Simulation summary

K2SnSeTe (P21/m, #11) by PBEsol => G_Hill 7.04 GPa, isotropic Young's modulus in the Voigt–Reuss–Hill (VRH) scheme 18.29 GPa, Poisson's ratio (Voigt–Reuss–Hill average) 0.298
ordered In0.25Ga0.75P0.25As0.75 (P1, #1), point defect Be_Ga (next to 3 As and 1 P), 1-in-12 replacement by PBEsol => substitutional energy 0.63 eV
InGa4Sb5 (Imm2), (100) surface, 6.6 Å film by r²SCAN => CBM depth below vacuum 4.49 eV
In4NAs3 (Amm2, #38), point defect S_As (site 1 of 2), 1-in-12 replacement by WC => DOS within ~0.4 eV of EF 0.134 states/eV per atom
Y3RhNi (P21/m, #11), (010) facet, 11.8 Å thick layer by PBEsol => surface energy γ 1.28 J m⁻²
ordered ZnS0.2Se0.6Te0.2 (R3m, #160), point defect As_S, 1-in-4 replacement by LDA (remark: doubtful) => total magnetic moment per cell 0.193 Bohr magnetons, largest local magnetic moment (spin contribution) 0.035 Bohr magnetons
CoCu2Al2 (I4mm), (110) surface, 8.4 Å film by PBEsol => DOS within ~0.2 eV of EF 0.579 states/eV per atom, largest local magnetic moment (spin contribution) 0.000 Bohr magnetons
Ca2PdCuP2 (P-6m2, #187), point defect Zr_Ca, 1-in-18 replacement by optB88-vdW (remark: doubtful: it includes the strain energy of another functional's geometry) => substitutional energy 0.18 eV